{"compound": "InCuFe2Se4", "space_group": "I-42m", "system": "neutral Fe vacancy, 32-atom cell", "method": "r2SCAN+rVV10", "total magnetic moment per cell [Bohr magnetons]": 5.987, "highest spin magnetic moment among all atomic sites [Bohr magnetons]": 3.632}